Calculated properties

formula, symmetry, system, functional, calculated minimum direct band gap [eV]
LiO2Br, P42/ncm, "+2.4% biaxial strain in the (001) plane, other dimensions held", HSE06+D3, 3.329